MgCd6Te7 (R3m) / r²SCAN / cell volume per atom: 35 A^3/atom
Fr2AsOF5 (I4mm), at 1.5 GPa / PBEsol (remark: doubtful) / harmonic average of the effective mass of holes over crystal directions: 2.049 m₀